Within r2SCAN meta-GGA, Cr₃C₂ (trichromium dicarbide) (space group #63) is found to have a formation enthalpy of 0.06 eV atom⁻¹. In the lab, Cr3C2 (orthorhombic, Pnma) shows a formation enthalpy of -87.8 kJ/mol (298 K). Ba₂SiTe₄ (space group #11) was studied in rVV10 (remark: doubtful: it includes the strain energy of another functional's geometry), where its formation enthalpy equals -1.03 eV atom⁻¹. Within DFT (PBEsol), Hf₄GeSi (space group #124) is found to have a formation enthalpy of -0.76 eV atom⁻¹. Ga₂Y₂Se (space group #166) was studied in WC (remark: doubtful: it includes the strain energy of another functional's geometry), where its formation enthalpy equals -1.21 eV atom⁻¹. Within PET-OMat-S+D3(BJ) (machine-learned potential), a sheet of ScSiTe3 (space group P-31m) (1 layer) is found to have a formation enthalpy of -0.57 eV atom⁻¹. Within r2SCAN meta-GGA, Cr₁₆V₅Ti₃ (space group #215) (remark: doubtful: the reference from which the result counts may be unsound) is found to have a formation enthalpy of 0.16 eV atom⁻¹. HfZrS2Te2 (space group Cm) was studied in DFT-LDA (remark: doubtful: it includes the strain energy of another functional's geometry), where its formation enthalpy equals -1.26 eV atom⁻¹. Within DFT (PBEsol), AlCu₃Ag₄ (space group #160) is found to have a formation enthalpy of 0.05 eV atom⁻¹. Ag₄HfSc (space group #123) was studied in MS1 (remark: doubtful: it includes the strain energy of another functional's geometry), where its formation enthalpy equals -0.26 eV atom⁻¹. Within OFR2, Ga₂Pd₄LaCa (space group #187) (remark: doubtful: it includes the strain energy of another functional's geometry) is found to have a formation enthalpy of -0.77 eV atom⁻¹. Within DFT (PBEsol), CuNiCo₂ (space group #119) is found to have a formation enthalpy of 0.09 eV atom⁻¹. NiMoP (space group #189) was studied in HSE06 hybrid DFT, where its formation enthalpy equals -0.61 eV atom⁻¹. Sc₆As₂PSb₂Bi (space group #12) was studied in DFT (PBEsol), where its formation enthalpy equals -1.16 eV atom⁻¹. Hg₃CdSeS₃ (space group #160) was studied in PBEsol+D3(BJ) (remark: doubtful: it includes the strain energy of another functional's geometry), where its formation enthalpy equals -0.36 eV atom⁻¹. VSe₂ (vanadium(IV) selenide) (space group #194) was studied in PET-OMat-S (machine-learned potential) (remark: doubtful: it includes the strain energy of another functional's geometry), where its formation enthalpy equals -0.69 eV atom⁻¹. Within SCAN, In₂Ag₃LiBa₂Ge₂ (space group #25) (remark: doubtful: it includes the strain energy of another functional's geometry) is found to have a formation enthalpy of -0.37 eV atom⁻¹. Ge₃N₄ (germanium(IV) nitride) (space group #159) was studied in rMS-RPBEl (remark: doubtful: it includes the strain energy of another functional's geometry), where its formation enthalpy equals 0.05 eV atom⁻¹. When Ge3N4 (phase not stated) is measured, the formation enthalpy is -65.3 kJ/mol (298 K). Within MACE-MPA-0+D3(BJ) (machine-learned potential), MgAl2Se4 (space group R-3m) is found to have a formation enthalpy of -0.97 eV atom⁻¹. Within PET-OMat-S (machine-learned potential), Hg₅CdS₂Se₂Te₂ (space group #5) is found to have a formation enthalpy of -0.22 eV atom⁻¹. ZnAgSr₂ (space group #123) was studied in DFT (PBEsol), where its formation enthalpy equals -0.18 eV atom⁻¹. Within MS1, IrTa (space group #51) (remark: doubtful: it includes the strain energy of another functional's geometry) is found to have a formation enthalpy of -0.60 eV atom⁻¹. Al₂Ga₂HgMgS₆Se₂ (space group #1) was studied in DFT (PBEsol), where its formation enthalpy equals -0.84 eV atom⁻¹. Within MACE-MPA-0 (machine-learned potential), TiHf₄C₅ (space group #87) is found to have a formation enthalpy of -0.97 eV atom⁻¹. Al₄Y₅La (space group #123) was studied in BEEF-vdW (remark: doubtful: it includes the strain energy of another functional's geometry), where its formation enthalpy equals -0.34 eV atom⁻¹. Lu₄Na₄SeS₇ (space group #160) was studied in N12 (remark: doubtful: it includes the strain energy of another functional's geometry), where its formation enthalpy equals -1.67 eV atom⁻¹. ZrScSr₂O₆ (space group #14) was studied in r2SCAN meta-GGA, where its formation enthalpy equals -3.31 eV atom⁻¹. Within PET-OMat-S (machine-learned potential), V2MnSn5Si (space group C2) (remark: doubtful: it relaxed to a cell whose proportions differ from the given one's by over 8%) is found to have a formation enthalpy of 0.21 eV atom⁻¹. BiBaSbO₄ (space group #12) was studied in rev-vdW-DF2, where its formation enthalpy equals -1.94 eV atom⁻¹. Within r2SCAN+rVV10, TaNbMoMn (space group P4mm) is found to have a formation enthalpy of -0.08 eV atom⁻¹. Within r2SCAN meta-GGA, CrW₅ (space group #12) is found to have a formation enthalpy of 0.10 eV atom⁻¹. Au₉Ag₃Pd₂Mg₂ (space group #5) was studied in r2SCAN meta-GGA, where its formation enthalpy equals -0.25 eV atom⁻¹. Within r2SCAN meta-GGA, ScYCTe (space group #186) is found to have a formation enthalpy of -1.08 eV atom⁻¹.